First-principles data

[r²SCAN+rVV10] α-cristobalite SiO₂(101) surface with 4.9 single silanol groups per nm², band of the bend of OH bonded to Si (mixed with the Si-O stretch of OH bonded to Si; the lower in wavenumber of 2 such; 2 modes per cell) at the reacting site before the step O-H* + MoOCl4 → O-MoOCl3* + HCl, cell area 1.6 nm² (remark: not checked against measurements): infrared intensity per cell for polarization perpendicular to the surface = 1.5 km/mol
[PBEsol] β-Si₃N₄(0001) covered with NH₂ (6.0 nm⁻²) and NH (6.0 nm⁻²), band of the Si-N stretch of NH2 bonded to Si (mixed with the motion of the slab's own bonds; 3 modes per cell) at the reacting site before the step N-H* + Hf(OMe)4 → N-Hf(OMe)3* + MeOH, cell area 1.5 nm² (remark: not checked against measurements): infrared intensity per cell for polarization perpendicular to the surface = 50 km/mol
[PBEsol] Si(111), with one H on each top Si atom, band of the rock of CH3 bonded to C (mixed with the C-C stretch of CH3 bonded to C; rock of CH3 bonded to N; the lower in wavenumber of 2 such; 3 modes per cell) at the reacting site after the step Si-H* + Hf(NEtMe)4 → Si-Hf(NEtMe)3* + HNEtMe, 1.2 nm² cell (remark: not checked against measurements; the product may have lower forms; rough, from few k-points): per-cell infrared absorption intensity summed over x and y in the surface plane = 140 km/mol
[PBEsol] Ge(100)-(2×1), with one H on each dimer atom, band of the skeletal bend at Ge bonded to three Ge and N (mixed with the torsion of CH3 bonded to N; motion of the slab's own bonds; one mode per cell) at the reacting site after the step Ge-H* + SiMe3(NMe2) → Ge-NMe2* + SiHMe3, 1.3 nm² cell (remark: not checked against measurements; the product may have lower forms): infrared intensity per cell for polarization perpendicular to the surface = 0.0 km/mol
[r²SCAN+rVV10] surface-hydroxylated α-Al₂O₃(0001) with bridge-bonded OH at an areal density of 15.3 nm⁻², band of the scissor of SiH2 bonded to Cl and O (mixed with the wag of SiH2 bonded to Cl and O; one mode per cell) at the reacting site after the step O-H* + SiH2Cl2 → O-SiH2Cl* + HCl, cell area 1.4 nm² (remark: not checked against measurements; the product may have lower forms): infrared intensity per cell for polarization perpendicular to the surface = 75 km/mol